DFT results

HSE06+D3(BJ) run on V2Mo2S4Te3Se (Pm) finished: magnetization M = 0.17 μB per atom
PBEsol run on (110)-oriented ordered RuGe₀.₅Sn₀.₅ surface (P4/mmm), 8.7 Å film finished: calculated band gap = 0.00 eV